Simulation summary

compound & symmetry & case & theory & remark & result \\
\hline
VHf$_2$S$_3$Se$_3$ & P3m1 & - & HISS & - & largest atomic spin magnetic moment 1.983 Bohr magnetons \\
Ca$_4$Bi$_2$O & I4/mmm & - & PBEsol+D3(BJ) & - & average volume per atom 24.7 Å³/atom \\
AlSc$_4$InN$_6$ & P3m1 & - & r²SCAN+D3(BJ)-ATM & - & calculated min. direct gap 1.591 eV \\
Cs$_4$KCuO$_2$Te & P4/mmm & - & DFT (r2SCAN) & without LO-TO splitting & highest Γ-point phonon frequency 605 cm-1 \\
magnesium cyanamide & R$\bar{3}$m & uniaxial strain ε = -3% along [11$\bar{2}$0] & PET-MAD-S 1.6 (machine-learned potential) & - & E(ε) − E(0) 4.008 meV atom⁻¹; longitudinal stress in uniaxial tension (+) or compression (−) -4.088 GPa \\
YCoZnAl$_2$ & I4mm & - & SCAN & doubtful: it includes the strain energy of another functional's geometry & heat of formation -0.44 eV per atom \\
BaKAuF$_6$ & C2 & - & DFT (r2SCAN) & doubtful & CBM effective mass 4.13 m_e \\
Cs3Rb2AgSb2 & R-3m & - & DFT (PBEsol) & - & elastic constant C$_{13}$ 4.20 GPa; elastic constant C$_{33}$ 36.05 GPa; elastic constant C$_{44}$ 3.86 GPa; Poisson's ratio (Voigt–Reuss–Hill average) 0.299; v$_L$ (polycrystal) 2.276 km s⁻¹; shear sound speed (polycrystalline) 1.218 km s⁻¹ \\
FrNa$_2$AsO$_4$ & I$\bar{4}$2m & - & M06-SX & - & calculated min. direct gap 5.046 eV \\
TiMoSi & P4/nmm & - & DFT (PBEsol) & - & average volume per atom 15.1 Å³/atom \\
InGa$_3$N$_2$As$_2$ & P3m1 & - & hybrid DFT (HSE06) & - & heat of formation 0.00 eV per atom \\
vacancy-ordered double perovskite Rb$_2$SeBr$_6$ & Fm$\bar{3}$m & - & HSEsol & - & calculated band gap 2.63 eV \\